DFT results

Q: What does PET-OMAD-S (machine-learned potential) give for ordered PbGe0.5Sn0.5 in #166?
A: The volume per atom is 34.8 A^3/atom.

Task: estimate the EAM (force field) result for Ta7Pt in #139 (remark: without LO-TO splitting).
Answer: highest optical phonon frequency at Γ 158 cm-1

Q: What does r2SCAN give for Y2Sc2InN5 in Immm?
A: The ΔH_f is -1.59 eV per atom.

Q: What does PBEsol+D3 give for ordered CdS0.25Te0.75 in #121?
A: The average electron effective mass is 0.07 m_e.

Q: What does vdW-DF3-opt1 give for BaBi2O4 in #166?
A: The volume per atom is 17.7 A^3/atom.

Task: estimate the PBEsol result for RbNa2TaSe4 in #121.
Answer: directional harmonic mean hole mass ⟨1/m_h*⟩⁻¹ 1.016 m_e, c11 39.77 GPa, c12 15.35 GPa, c13 11.48 GPa and c33 21.80 GPa

Q: What does HSE06 give for Be6Te5O in #157?
A: The calculated energy band gap is 2.10 eV.

Q: What does MACE-MPA-0 (machine-learned potential) give for hexagonal WSi2 (-0.5% [1-100] uniaxial strain)?
A: The total energy per atom referenced to zero strain is 0.520 meV atom⁻¹ and the uniaxial stress (+ tensile, − compressive) is -2.478 GPa.